Relaxed structures from a DFT study of these cases:
- the reaction Cd* + F* + Hacac(g) → Cd(acac)* + HF(g) at a top Cd atom (originally bonded to 7 F) on CdF2(111)
- the reaction Cd(acac)* + F* → Cd vacancy + CdF(acac)(g) at a top Cd atom (originally bonded to 7 F) on CdF2(111)
- the reaction Cd* + 2 F* → Cd vacancy + CdF2(g) at a top Cd atom (originally bonded to 7 F) on CdF2(111)
- the reaction Cd* + 2 F* + Hacac(g) → Cd vacancy + CdF(acac)(g) + HF(g) at a top Cd atom (originally bonded to 7 F) on CdF2(111)
- the etch reaction CdF2(s) + Hacac(g) → CdF(acac)(g) + HF(g) of bulk CdF2 (Fm-3m)
- the reaction Cd* + F* + Sn(acac)2(g) → Cd(acac)* + SnF(acac)(g) at a top Cd atom (originally bonded to 7 F) on CdF2(111)
- the reaction Cd* + 2 F* + Sn(acac)2(g) → Cd vacancy + CdF(acac)(g) + SnF(acac)(g) at a top Cd atom (originally bonded to 7 F) on CdF2(111)
- a top Cd atom (originally bonded to 7 F) carrying 1 acac (the surface has 1 F fewer) on CdF2(111)

They can include metastable forms and reference structures, such as a clean host or a free molecule. Learned potentials proposed many of the starting structures, and made any amorphous part.

A slab (C5Cd36F71H7O2), relaxed in r2SCAN+rVV10 with the first 24 atoms held:
121
Lattice="13.1402 0 0 6.5701 11.3798 0 0 0 27.5" pbc="T T F"
F 0 -0.001 6.001
F 6.57 0 6.001
F 3.285 1.897 6.001
F 9.856 1.896 6
F 6.569 3.794 6.001
F 13.14 3.795 6.001
F 3.284 5.689 6.001
F 9.854 5.689 6.001
F 6.571 7.588 6.001
F 13.14 7.586 6.001
F 9.855 9.484 6
F 16.425 9.484 6.001
Cd 2.191 0 6.79
Cd 8.761 0 6.79
Cd 5.476 1.897 6.79
Cd 12.045 1.897 6.79
Cd 2.19 3.793 6.79
Cd 8.761 3.793 6.791
Cd 5.476 5.689 6.791
Cd 12.046 5.69 6.79
Cd 8.76 7.586 6.79
Cd 15.331 7.586 6.79
Cd 5.476 9.483 6.79
Cd 12.046 9.483 6.789
F 10.955 0.007 7.558
F 7.66 1.898 7.558
F 14.242 1.911 7.58
F 4.36 3.793 7.578
F 10.939 3.793 7.575
F 7.659 5.689 7.559
F 14.242 5.675 7.582
F 4.387 7.596 7.565
F 10.954 7.579 7.556
F 7.671 9.486 7.558
F 14.24 9.48 7.557
F 10.957 11.37 7.566
F 2.188 0.026 9.112
F 8.765 0.009 9.101
F 5.452 1.917 9.111
F 12.07 1.912 9.119
F 8.722 3.793 9.122
F 5.452 5.67 9.111
F 12.069 5.675 9.119
F 8.765 7.577 9.102
F 15.328 7.561 9.112
F 12.064 9.45 9.114
F 5.494 9.516 9.114
F 15.326 3.793 9.171
Cd 10.958 0.017 9.868
Cd 7.649 1.903 9.877
Cd 4.35 3.793 9.946
Cd 10.956 3.793 9.897
Cd 7.649 5.683 9.877
Cd 4.384 7.592 9.875
Cd 10.958 7.57 9.868
Cd 7.674 9.49 9.868
Cd 14.243 9.477 9.867
Cd 10.954 11.374 9.875
Cd 14.246 1.922 9.953
Cd 14.246 5.664 9.953
F 6.561 0.016 10.616
F 9.865 1.915 10.639
F 9.865 5.671 10.638
F 6.561 7.57 10.617
F 9.857 9.491 10.62
F 16.427 9.475 10.621
F 0.034 0.053 10.697
F 3.299 1.869 10.722
F 6.493 3.793 10.717
F 16.439 5.717 10.722
F 13.174 7.534 10.697
F 13.119 3.793 10.757
F 10.934 7.601 12.149
F 7.648 9.435 12.143
F 14.218 9.531 12.144
F 17.504 11.365 12.149
F 7.685 1.896 12.167
F 7.686 5.69 12.167
F 4.43 7.658 12.206
F 10.999 11.308 12.207
F 10.918 3.793 12.252
F 1.15 1.992 12.365
F 4.231 3.793 12.369
F 14.29 5.596 12.365
Cd 3.387 1.744 13.046
Cd 9.811 1.889 12.971
Cd 6.55 3.793 13.013
Cd 9.812 5.697 12.97
Cd 3.387 5.843 13.046
Cd 6.605 7.609 12.969
Cd 13.143 7.593 12.981
Cd 9.87 9.423 12.956
Cd 16.44 9.543 12.955
Cd 6.573 11.374 12.981
Cd 13.175 11.356 12.97
Cd 13.009 3.793 13.129
F 15.307 7.768 13.709
F 8.736 11.199 13.709
F 8.763 0.008 13.79
F 11.919 1.773 13.781
F 5.593 1.851 13.753
F 8.716 3.793 13.788
F 5.594 5.735 13.752
F 11.918 5.813 13.78
F 8.763 7.58 13.79
F 12.072 9.439 13.79
F 5.502 9.527 13.789
O 2.647 2.417 14.985
O 15.786 5.168 14.982
C 1.481 2.548 15.408
C 13.897 3.793 15.358
C 14.62 5.038 15.404
H 1.26 0.454 15.77
H 14.4 7.133 15.764
H 12.948 3.793 15.889
H 12.88 1.4 15.97
H 12.879 6.189 15.96
C 0.82 1.391 16.108
C 13.959 6.196 16.102
H 1.022 1.491 17.179
H 14.157 6.097 17.174

A slab (C5Cd36F71H7O2), relaxed in r2SCAN+rVV10 with the first 24 atoms held:
121
Lattice="13.1402 0 0 6.5701 11.3798 0 0 0 27.5" pbc="T T F"
F 0 -0.001 6.001
F 6.57 0 6.001
F 3.285 1.897 6.001
F 9.856 1.896 6
F 6.569 3.794 6.001
F 13.14 3.795 6.001
F 3.284 5.689 6.001
F 9.854 5.689 6.001
F 6.571 7.588 6.001
F 13.14 7.586 6.001
F 9.855 9.484 6
F 16.425 9.484 6.001
Cd 2.191 0 6.79
Cd 8.761 0 6.79
Cd 5.476 1.897 6.79
Cd 12.045 1.897 6.79
Cd 2.19 3.793 6.79
Cd 8.761 3.793 6.791
Cd 5.476 5.689 6.791
Cd 12.046 5.69 6.79
Cd 8.76 7.586 6.79
Cd 15.331 7.586 6.79
Cd 5.476 9.483 6.79
Cd 12.046 9.483 6.789
F 10.953 0.007 7.568
F 1.095 1.897 7.561
F 7.668 1.895 7.563
F 4.38 3.791 7.575
F 10.95 3.795 7.563
F 7.665 5.69 7.563
F 14.246 5.694 7.571
F 10.943 7.588 7.566
F 17.512 7.58 7.569
F 7.665 9.485 7.563
F 14.237 9.48 7.568
F 10.952 11.376 7.564
F 2.19 0.002 9.112
F 5.477 1.894 9.117
F 12.057 1.917 9.121
F 8.759 3.795 9.113
F 15.33 3.797 9.12
F 5.47 5.691 9.118
F 12.075 5.695 9.106
F 8.738 7.586 9.12
F 15.332 7.585 9.133
F 12.05 9.481 9.117
F 18.595 9.459 9.105
F 15.33 11.376 9.116
Cd 4.376 0.002 9.883
Cd 1.096 1.896 9.881
Cd 7.666 1.903 9.883
Cd 4.375 3.801 9.917
Cd 10.966 3.805 9.881
Cd 7.664 5.689 9.882
Cd 14.263 5.697 9.925
Cd 10.953 7.587 9.88
Cd 17.501 7.568 9.925
Cd 7.648 9.476 9.88
Cd 14.237 9.481 9.892
Cd 17.517 11.377 9.882
F 9.897 5.694 10.631
F 19.684 11.345 10.63
F 3.291 1.906 10.667
F 9.864 1.903 10.651
F 6.558 3.794 10.667
F 13.166 3.837 10.696
F 3.293 5.675 10.722
F 6.522 7.584 10.692
F 13.143 7.582 10.679
F 9.846 9.481 10.651
F 16.424 9.482 10.682
F 13.144 11.376 10.666
F 14.189 1.818 12.149
F 10.94 0.008 12.21
F 7.676 1.909 12.196
F 10.961 3.8 12.205
F 7.752 5.693 12.152
F 10.946 7.599 12.207
F 7.654 9.476 12.201
F 14.235 9.476 12.228
F 10.938 11.375 12.2
F 4.382 3.787 12.275
F 14.302 5.781 12.317
F 17.417 7.578 12.308
Cd 6.564 0.016 12.971
Cd 3.272 1.873 12.987
Cd 9.863 1.918 12.977
Cd 6.597 3.793 12.987
Cd 13.128 3.783 12.99
Cd 9.864 5.697 12.978
Cd 6.583 7.592 12.99
Cd 13.111 7.601 12.993
Cd 9.832 9.485 12.976
Cd 16.426 9.516 13.002
Cd 19.699 11.374 12.977
Cd 3.316 5.65 13.148
F 15.205 3.612 13.725
F 5.684 5.707 13.724
F 8.758 0.043 13.774
F 5.497 1.86 13.777
F 12.028 1.893 13.787
F 8.779 3.793 13.786
F 12.032 5.7 13.779
F 8.772 7.599 13.788
F 12.013 9.499 13.776
F 18.619 9.501 13.782
F 8.751 11.359 13.782
O 15.257 7.767 14.203
O 3.459 5.341 15.309
H 13.441 9.325 15.392
C 15.086 7.957 15.492
H 15.01 10.091 15.561
C 14.412 9.235 15.891
C 16.178 5.853 16.365
C 15.473 7.083 16.486
H 14.265 9.302 16.966
H 15.227 7.384 17.494
H 2.627 4.212 17.639
H 4.319 4.683 17.603
C 3.301 5.072 17.627
H 16.281 5.655 18.531

A slab (C5Cd36F71H7O2), relaxed in r2SCAN+rVV10 with the first 24 atoms held:
121
Lattice="13.1402 0 0 6.5701 11.3798 0 0 0 27.5" pbc="T T F"
F 0 -0.001 6.001
F 6.57 0 6.001
F 3.285 1.897 6.001
F 9.856 1.896 6
F 6.569 3.794 6.001
F 13.14 3.795 6.001
F 3.284 5.689 6.001
F 9.854 5.689 6.001
F 6.571 7.588 6.001
F 13.14 7.586 6.001
F 9.855 9.484 6
F 16.425 9.484 6.001
Cd 2.191 0 6.79
Cd 8.761 0 6.79
Cd 5.476 1.897 6.79
Cd 12.045 1.897 6.79
Cd 2.19 3.793 6.79
Cd 8.761 3.793 6.791
Cd 5.476 5.689 6.791
Cd 12.046 5.69 6.79
Cd 8.76 7.586 6.79
Cd 15.331 7.586 6.79
Cd 5.476 9.483 6.79
Cd 12.046 9.483 6.789
F 10.953 0.007 7.568
F 1.094 1.897 7.561
F 7.667 1.895 7.563
F 4.381 3.791 7.575
F 10.95 3.794 7.563
F 7.665 5.69 7.562
F 14.246 5.694 7.571
F 10.943 7.588 7.566
F 17.512 7.579 7.569
F 7.666 9.485 7.563
F 14.237 9.48 7.568
F 10.952 11.377 7.563
F 2.19 0.003 9.112
F 5.477 1.894 9.118
F 12.057 1.916 9.121
F 2.191 3.797 9.119
F 8.759 3.795 9.112
F 5.471 5.692 9.119
F 12.076 5.695 9.105
F 8.739 7.586 9.121
F 15.333 7.584 9.133
F 12.049 9.482 9.116
F 18.595 9.459 9.105
F 15.329 11.375 9.116
Cd 4.376 0.002 9.883
Cd 1.096 1.896 9.881
Cd 7.665 1.902 9.883
Cd 4.376 3.801 9.918
Cd 10.965 3.804 9.88
Cd 7.666 5.689 9.881
Cd 14.262 5.697 9.924
Cd 10.954 7.588 9.881
Cd 17.501 7.567 9.924
Cd 7.649 9.475 9.88
Cd 14.237 9.481 9.892
Cd 17.517 11.377 9.881
F 9.899 5.695 10.631
F 19.685 11.344 10.63
F 3.29 1.906 10.668
F 9.863 1.902 10.651
F 6.559 3.794 10.667
F 13.166 3.835 10.693
F 3.294 5.674 10.721
F 6.523 7.586 10.693
F 13.143 7.585 10.679
F 9.846 9.48 10.651
F 16.425 9.481 10.68
F 13.143 11.375 10.667
F 14.187 1.82 12.15
F 10.94 0.008 12.21
F 7.676 1.907 12.198
F 10.96 3.799 12.203
F 7.755 5.693 12.15
F 10.949 7.6 12.208
F 7.655 9.477 12.204
F 14.238 9.477 12.228
F 10.936 11.375 12.2
F 4.384 3.787 12.276
F 14.297 5.778 12.309
F 17.416 7.577 12.307
Cd 6.562 0.014 12.973
Cd 3.271 1.873 12.987
Cd 9.863 1.917 12.976
Cd 6.598 3.793 12.987
Cd 13.127 3.783 12.988
Cd 9.866 5.698 12.976
Cd 6.586 7.593 12.988
Cd 13.114 7.601 12.997
Cd 9.834 9.487 12.977
Cd 16.425 9.512 13
Cd 19.698 11.375 12.977
Cd 3.309 5.651 13.146
F 15.206 3.618 13.722
F 5.689 5.71 13.721
F 8.758 0.038 13.776
F 5.497 1.859 13.778
F 12.027 1.892 13.788
F 8.78 3.792 13.785
F 12.031 5.697 13.779
F 8.774 7.599 13.787
F 12.013 9.502 13.776
F 18.616 9.499 13.782
F 8.751 11.363 13.785
O 15.245 7.746 14.195
O 3.493 5.331 15.306
C 15.116 7.955 15.488
H 13.39 9.221 15.458
H 14.915 10.085 15.484
C 14.397 9.209 15.888
C 16.296 5.895 16.363
C 15.586 7.125 16.48
H 14.322 9.31 16.968
H 4.132 4.333 17.447
H 15.394 7.452 17.494
C 3.526 5.21 17.654
H 15.759 4.91 18.184
H 4.068 5.894 18.31

A slab (C5Cd36F71H7O2), relaxed in r2SCAN+rVV10 with the first 24 atoms held:
121
Lattice="13.1402 0 0 6.5701 11.3798 0 0 0 27.5" pbc="T T F"
F 0 -0.001 6.001
F 6.57 0 6.001
F 3.285 1.897 6.001
F 9.856 1.896 6
F 6.569 3.794 6.001
F 13.14 3.795 6.001
F 3.284 5.689 6.001
F 9.854 5.689 6.001
F 6.571 7.588 6.001
F 13.14 7.586 6.001
F 9.855 9.484 6
F 16.425 9.484 6.001
Cd 2.191 0 6.79
Cd 8.761 0 6.79
Cd 5.476 1.897 6.79
Cd 12.045 1.897 6.79
Cd 2.19 3.793 6.79
Cd 8.761 3.793 6.791
Cd 5.476 5.689 6.791
Cd 12.046 5.69 6.79
Cd 8.76 7.586 6.79
Cd 15.331 7.586 6.79
Cd 5.476 9.483 6.79
Cd 12.046 9.483 6.789
F 10.953 0.008 7.568
F 1.095 1.896 7.561
F 7.668 1.895 7.563
F 4.381 3.791 7.575
F 10.95 3.794 7.563
F 7.664 5.689 7.562
F 14.246 5.694 7.571
F 10.943 7.588 7.567
F 17.513 7.58 7.569
F 7.665 9.485 7.563
F 14.237 9.48 7.568
F 10.952 11.377 7.564
F 2.19 0.002 9.113
F 5.477 1.893 9.117
F 12.057 1.917 9.121
F 2.191 3.796 9.119
F 8.759 3.795 9.113
F 5.471 5.692 9.12
F 12.076 5.695 9.105
F 8.738 7.586 9.12
F 15.332 7.584 9.133
F 12.05 9.481 9.116
F 18.595 9.459 9.105
F 15.329 11.375 9.116
Cd 4.376 0.002 9.883
Cd 1.096 1.896 9.881
Cd 7.666 1.902 9.883
Cd 4.376 3.801 9.918
Cd 10.966 3.804 9.88
Cd 7.665 5.689 9.882
Cd 14.263 5.697 9.925
Cd 10.954 7.588 9.881
Cd 17.501 7.567 9.925
Cd 7.648 9.476 9.88
Cd 14.237 9.481 9.892
Cd 17.517 11.377 9.881
F 9.898 5.695 10.631
F 19.684 11.345 10.63
F 3.291 1.906 10.667
F 9.863 1.902 10.651
F 6.559 3.793 10.667
F 13.166 3.836 10.695
F 3.293 5.674 10.723
F 6.522 7.585 10.693
F 13.142 7.584 10.68
F 9.846 9.479 10.651
F 16.425 9.481 10.681
F 13.143 11.375 10.667
F 14.188 1.82 12.149
F 10.94 0.008 12.209
F 7.676 1.907 12.198
F 10.96 3.799 12.203
F 7.754 5.692 12.15
F 10.947 7.599 12.209
F 7.655 9.477 12.203
F 14.238 9.475 12.229
F 10.936 11.373 12.198
F 4.384 3.788 12.275
F 14.299 5.78 12.313
F 17.414 7.576 12.31
Cd 6.562 0.014 12.972
Cd 3.272 1.872 12.986
Cd 9.863 1.918 12.977
Cd 6.597 3.793 12.987
Cd 13.128 3.784 12.99
Cd 9.865 5.697 12.977
Cd 6.584 7.593 12.989
Cd 13.112 7.601 12.997
Cd 9.833 9.486 12.976
Cd 16.426 9.514 12.998
Cd 19.699 11.374 12.977
Cd 3.31 5.647 13.148
F 15.207 3.616 13.72
F 5.688 5.708 13.724
F 8.759 0.039 13.775
F 5.496 1.858 13.775
F 12.028 1.892 13.787
F 8.779 3.793 13.786
F 12.03 5.697 13.779
F 8.772 7.599 13.788
F 12.012 9.501 13.777
F 18.616 9.499 13.78
F 8.751 11.362 13.786
O 15.24 7.752 14.203
O 3.479 5.343 15.307
C 15.115 7.966 15.494
H 13.396 9.24 15.458
H 14.924 10.097 15.493
C 14.4 9.223 15.893
C 16.294 5.909 16.369
C 15.585 7.137 16.49
H 14.321 9.323 16.973
H 3.433 4.151 17.538
H 15.391 7.466 17.501
C 3.584 5.225 17.641
H 4.657 5.389 17.771
H 16.205 5.597 18.521

A molecule (C5CdFH7O2), relaxed in r2SCAN+rVV10:
16
C5CdFH7O2
Cd -1.25 0.417 2.473
F -2.129 0.703 4.2
O -1.89 0.264 0.443
C -1.126 0.062 -0.557
C -1.836 -0.009 -1.88
C 0.267 -0.093 -0.527
C 1.108 -0.057 0.593
C 2.586 -0.241 0.397
O 0.754 0.123 1.804
H -1.16 -0.185 -2.713
H -2.379 0.923 -2.042
H -2.581 -0.805 -1.84
H 0.749 -0.257 -1.48
H 3.104 0.652 0.75
H 2.854 -0.428 -0.64
H 2.928 -1.07 1.019
